First-principles data

compound, case, functional, formation energy [eV]
rock-salt SrTe, "neutral Te-site vacancy, 32-atom cell, Te-rich", PET-OMat-S (machine-learned potential), 4.1
SnO, "neutral Sn vacancy in a sheet, 36-atom cell, O-rich", LDA, 0.7